Simulation summary

4Ha-tantalum diselenide by r2SCAN+D3(BJ) → cell length a 3.449 angstrom, unit-cell parameter c 25.69 angstrom; vs experiment: a = 3.43 Å (4Ha)
GaMg14Sn (space group #38), neutral vacancy on the magnesium sublattice (site 6 of 7), 32-atom cell, from the pure elements by DFT (LDA) (remark: doubtful: it includes the strain energy of another functional's geometry) → formation energy E_f 0.62 eV